compound & space group & functional & remark & result \\
\hline
(0001)-oriented trigonal LuGe$_{7}$Te$_{2}$ surface & P$\bar{3}$m1, #164 & DFT (r2SCAN) & - & work function 5.5 eV \\
trigonal Lu$_{8}$Zr$_{7}$N$_{6}$ & P$\bar{3}$1m, #162 & DFT (r2SCAN) & - & density 9.15 g/cm³; energy above competing phases 59 meV/atom; cohesive energy 6.04 eV/atom; states at Fermi level 0.37 per eV per atom \\
triclinic HfZr$_{3}$O$_{8}$ & P1, #1 & DFT (r2SCAN) & - & calculated band gap 4.4 eV \\
Ni2FeS3 & Imm2 & DFT (r2SCAN) & - & net magnetic moment 0.3 μB/atom \\
(10$\bar{1}$1)-oriented skutterudite Sn$_{3}$Ir$_{2}$Te$_{3}$ surface & R$\bar{3}$, #148 & r2SCAN+rVV10 & may be polar & surface energy 1.0 J/m2 \\
(10$\bar{1}$1)-oriented rhombohedral Mn$_{9}$Pd$_{10}$Ge$_{8}$ surface & R3m, #160 & RPBE & - & adsorption energy of whole H2O in RPBE -0.34 eV \\
monoclinic Sr$_{3}$MgCdSb$_{2}$Te$_{2}$ & P2/m, #10 & r2SCAN+rVV10 & - & density 5.00 g/cm³; energy above competing phases 1 meV/atom; cohesive energy 3.52 eV/atom \\
CsNb3O6 & R-3 & Slack's formula on r2SCAN+rVV10's elastic constants & - & lattice thermal conductivity at 300 K by Slack's formula 1.5 W/(m K) \\
(101)-oriented orthorhombic Ca$_{2}$BeN$_{2}$ surface & Ibam, #72 & DFT (r2SCAN) & - & surface energy 0.9 J/m2 \\
rhombohedral Li$_{3}$Ga$_{4}$SbTe$_{6}$ & R3, #146 & DFT (r2SCAN) & - & net magnetic moment 0.0 μB/atom \\
monoclinic RbAlTi$_{3}$O$_{8}$ & Cm, #8 & DFT (r2SCAN) & - & volume 11 Å³/atom \\
(0001)-oriented rhombohedral Ge$_{2}$TeSe surface & R3m, #160 & r2SCAN+rVV10 & - & surface energy 0.2 J/m2 \\